Crystal	Space group	Functional	Remark	Result
rhombohedral CuCr2SnO6	R3, No. 146	BEEF-vdW	-	density of states within about 0.2 eV of the Fermi level 0.525 states/eV per atom; spin polarisation near the Fermi level 100 %; largest spin moment on one atom 2.785 μB
cubic ordered W0.125Mo0.875	Fm-3m, No. 225	EAM (force field)	doubtful: the cell is unstable against strain in DFT	shear modulus (Hill average) 53.97 GPa; Young's modulus (Hill average) 142.8 GPa; elastic constant C11 174.9 GPa; elastic constant C12 114.4 GPa; elastic constant C44 79.47 GPa; Poisson's ratio (Hill average) 0.323